Computed values

compound, space group, system, functional, formation energy at the VBM for charge state +2 [eV], formation energy at the VBM for charge state +1 [eV], formation energy at the VBM for charge state 0 [eV], formation energy at the VBM for charge state -1 [eV]
cubic Mg1 S4 Zn3, "P-43m, #215", "Li_Mg, at the allowed chemical potentials that minimize its formation energy", r2SCAN with HSE06 band edges, 1.55, 0.83, 1.12, 1.70